Computed values

crystal, symmetry, case, functional, remark, result
amorphous In-Ga-Zn oxide (In:Ga:Zn = 2:2:1), -, "O atom (bonded to 3 In and 1 Zn; 2.35 Å from the defect) at interstitial H (charge -1; as a hydroxyl; nearest metals In at 2.6 Å, In at 2.6 Å, In at 2.7 Å, Ga at 2.8 Å and In at 2.8 Å)", LAK on r2SCAN geometries, "such values missed their lab check; a learned potential made the glass; it may ionize in a larger cell; metals trap two of the electrons, and in HSE06 such forms are almost never as stable as charge +1", C_Q(¹⁷O) -2.26 MHz
NiAl(110)/3C-SiC(111) CSL heterointerface (Si-terminated SiC) with interstitial O, -, "area per solute 1.16 nm², supercell with 10:14 surface cells, rotation angle 10.9°, in-plane strains in SiC of 1.4% and -0.6%", r²SCAN, "not checked against measurements; an idealized interface, with no sites tried inside the SiC", "fracture-surface segregation energy of an interstitial solute relative to bulk NiAl, solute on the NiAl side (negative if bound) -2.65 eV"
elemental ruthenium, P6₃/mmc, "point defect Cᵢ, supercell with 96 lattice sites", r²SCAN, not checked against measurements, "stabilization energy relative to C sitting off-center in the Ru vacancy (positive if more stable, any replaced atom going to the bulk) 1.87 eV"
"bare WC(0001), ending in W", -, "reaction HfCl4 → HfCl3* + Cl*, 0.88 nm² supercell, gas pressure 10 Pa", transition-state theory on optB88-vdW//r2SCAN+rVV10, "r2SCAN+rVV10 missed its lab check on sticking probabilities; a higher saddle may lie on the way; a lower, reacted state exists; an upper limit; no saddle was found; the adsorbed molecule has a nearly broken bond", "common logarithm of the net per-site reaction rate in s⁻¹ at 150 °C, competition from other reactions ignored 4.2; common logarithm of the net per-site reaction rate in s⁻¹ at 250 °C, competition from other reactions ignored 4.1; common logarithm of the net per-site reaction rate in s⁻¹ at 350 °C, competition from other reactions ignored 4.1; common logarithm of the net per-site reaction rate in s⁻¹ at 450 °C, competition from other reactions ignored 2.8"
GaCl₃ adsorbed on the fluorinated α-Al₂O₃(0001) surface with a bridging F density of 15.3 nm⁻², -, "undissociated, 0.73 molecules/nm²", r2SCAN+rVV10, -, "surface deformation energy 0.01 eV; E_def(adsorbate) 0.01 eV; interaction energy (E_int) of the distorted fragments, adsorbate and surface -0.41 eV; dispersion component of the adsorption energy from the nonlocal correlation functional -0.27 eV; ΔZPVE upon adsorption 0.01 eV; top harmonic vibrational wavenumber of the adsorbate 461 1/cm"
clean W(110), -, "reaction [C5H4N]* + HfI4 → I* + [C5H4N]HfI3* at a full inhibitor layer of pyridine (bound by pyridine → C5H4N* + ½ H2; 4.7 per nm²), 1.48 nm² supercell, gas pressure 10 Pa", transition-state theory on r2SCAN+rVV10, "not checked against measurements; from a constrained structure, not a true saddle; with estimated vibrations", "log10(A / s⁻¹) for the reaction from the adsorbed state at 250 °C 12.1; log10 k_fwd (k_fwd in s⁻¹, adsorbed reactant) at 250 °C -1.8"
an isolated pair of neutral C and Si atoms, -, "lowest electronic state found, spin-unrestricted", scalar-relativistic MP2, "less sure, as one determinant describes the pair poorly; unlike r2SCAN's", net unpaired electron count at an internuclear distance of 1.3 Å 2
5-layer stack of BN in Ab Ba Ac Ca Ac stacking, -, "stacking listed bottom to top, anions in uppercase", rev-vdW-DF2 with spin-orbit coupling, not checked against measurements, calculated electronic band gap 4.1 eV
aqueous reaction H3PO4 + H4O6Si2 (SMILES O[Si]1(O)O[Si](O)(O)O1) → Si(OH)2(OSi(OH)3)(OP(O)(OH)2), -, "in pure water, 1 M undissociated molecules, continuum solvation only", ωB97M-V/SMD//B3LYP-D4, checked against only a few measurements, Gibbs free energy of reaction at 25 °C -81.7 kJ/mol; electronic reaction energy -136.7 kJ/mol
the Σ25 (710)[001] symmetric tilt grain boundary in fcc Cu, -, -, GGA-PBEsol, not checked against measurements; a lower structure may exist; may depend on the cell's size, work of separation of the interface 3.00 J m-2
diamond cubic elemental silicon, -, "Hᵢ-C_Si pair, charge -1, C3v symmetry, local vibrational mode: the 4th highest of 4", r²SCAN, -, deuterium isotopic shift Δν in the harmonic approximation (D substituted for the defect H) -8.5 1/cm; H/D wavenumber ratio in the harmonic approximation on deuteration of the defect 1.016; ¹²C→¹³C isotope shift of the harmonic frequency for the defect's C atom -8.8 1/cm
SiH2OCH(CH2N(CH3)2)(CH3) adsorbed on Ni/Si-terminated NiSi(010) (axes b < a < c), -, -, rev-vdW-DF2, -, adsorbate net charge from Bader charge analysis -0.41 e; ΔΦ upon adsorption (1 adsorbate per 1.16 nm²) -1.58 eV; top harmonic vibrational frequency of the adsorbed species 3026 1/cm
V_O defect in the interface region of a-SiO₂ on a-InGaZnO₄, -, "5.9 Å into the amorphous SiO2 from interface 2, total charge 0, reaction: Si-Si + H2 → Si-H + H-Si", r2SCAN+rVV10, one path at one site in one model; may include a change elsewhere in the stack; not checked against measurements, "initial-state energy relative to the isolated neutral site and gas-phase H₂ -0.12 eV; transition-state energy relative to the isolated neutral site and gas-phase H₂ 2.37 eV; final-state energy, EFS, with the bare neutral site and H₂ in the gas phase as the energy zero 0.33 eV"
"Ge:Hf₀.₅Zr₀.₅O₂, tetragonal P42/nmc, 3.12% cation-site substitution with 3.12% O-site vacancies that are not charge-compensated", -, "fully relaxed Zr₁₆Hf₁₅GeO₆₂ supercell, one special quasi-random structure", r2SCAN+rVV10, -, effective coordination number (ECN) of Ge 2.4; average first-shell bond length of Ge 2.085 Å; effective coordination number (ECN) of Hf 6.4; average first-shell bond length of Hf 2.126 Å; effective coordination number (ECN) of Zr 6.5; average first-shell bond length of Zr 2.148 Å
AlMe2Cl adsorbed on bare anatase TiO2(001), -, "undissociated, 0.78 molecules/nm²", r2SCAN+rVV10, "not checked against measurements; the real surface's reconstruction is left out; at best metastable, as a reacted form is lower in r2SCAN+rVV10", E_ads (vs. ½ [AlMe2Cl]2) -2.47 eV
amorphous InGaZnO₄ (a-InGaZnO₄), -, "In atom (bonded to 6 O; 3.88 Å from the defect) at an O vacancy holding one H (charge +1; as H on metal; the missing O was bonded to 2 Ga and 1 Zn; nearest metals Ga at 1.8 Å, Zn at 1.8 Å, Ga at 2.9 Å, Zn at 3.8 Å and Ga at 3.9 Å)", r²SCAN, "such values missed their lab check, which had only other elements; a learned potential made the glass", QCC C_Q for In-115 -227 MHz; EFG asymmetry parameter η 0.49
the reaction AlH(CH3)Br* → AlH(CH3)* + Br* on Al-terminated Al3Ti(110), -, -, r2SCAN+rVV10//rev-vdW-DF2, this method puts whole depositions too far uphill, ΔE of reaction with adsorbates at infinite separation 0.16 eV
the gas-phase dissociation AlCl3(AsH3)⁻ → AlCl2(AsH3)⁻ (as loosely held pieces) + Cl, -, -, ωB97M-V//ωB97X-D3(BJ), not checked against measurements, dissociation energy D_0 3.89 eV
an isolated pair of neutral S and As atoms, -, "lowest electronic state found, relative to the separate atoms", scalar-relativistic MP2, not checked against measurements, E_int at R = 0.9 Å 133.7 eV; E_int at R = 1 Å 87.99 eV; E_int at R = 1.1 Å 57.23 eV; E_int at R = 1.2 Å 35.91 eV; E_int at R = 1.3 Å 21.26 eV; E_int at R = 1.4 Å 11.43 eV
gas-phase bond fission of RuO(OH)₂ yielding Ru(OH)₂ + O, -, -, r2SCAN-D4//ωB97X-D3(BJ), not checked against measurements; a ground state's spin is unsure, bond dissociation energy (BDE) at 0 K 5.15 eV
scandium trialuminide, Pm-3m, "vacancy-mediated Nb diffusion, on the Al sublattice, in a pair with one Al vacancy", RPBE on r2SCAN geometries, not checked against measurements, solute–vacancy binding enthalpy at 0 K (positive when the pair is bound) 0.08 eV
clean TiN (100) facet, -, "reaction HfCp(OMe)3 → C8H13HfO3* + H* (by C-H scission, with the H going to the surface's N; HfCp(OMe)3 = (cyclopentadienyl)trimethoxohafnium), 1.16 nm² supercell", r2SCAN+rVV10, -, "H-N distance of the bond formed in the reaction, in the product geometry 1.07 Å"
an adlayer of atomic Rh on Al/Rh-terminated RhAl(110), -, 1.01 nm² cell, rev-vdW-DF2, not checked against measurements; lies above a mixture of thinner and denser layers in rev-vdW-DF2, "E_form per adsorbate (mean, 4.0 nm⁻², μ_Rh = bulk Rh) 0.86 eV; E_form per adsorbate (mean, 5.9 nm⁻², μ_Rh = bulk Rh) 0.79 eV; E_form per adsorbate (mean, 7.9 nm⁻², μ_Rh = bulk Rh) 0.62 eV; E_form per adsorbate (mean, 9.9 nm⁻², μ_Rh = bulk Rh) 0.53 eV; E_form per adsorbate (mean, 11.9 nm⁻², μ_Rh = bulk Rh) 0.44 eV; E_form per adsorbate (mean, 13.8 nm⁻², μ_Rh = bulk Rh) 0.34 eV"
hexagonal ZnO (P63mc) in which Nb substitutes for 2.08% of the Zn (dopant concentration 8.8×10²⁰ cm⁻³), -, "periodic array of neutral dopants, at the undoped r2SCAN lattice, site symmetry m, no spin-orbit coupling", r²SCAN, "not checked against measurements; another form is close in energy, and other methods may prefer it", mean energy of the third-lowest majority-spin Nb d level in the conduction band (above the valence band edge) 4.25 eV; bottom of the third-lowest majority-spin Nb d level in the conduction band (above the valence band edge) 3.89 eV; top of the third-lowest majority-spin Nb d level in the conduction band (above the valence band edge) 4.56 eV; filling of the third-lowest majority-spin Nb d level in the conduction band 0.0 %; share on Nb of the third-lowest majority-spin Nb d level in the conduction band 49 %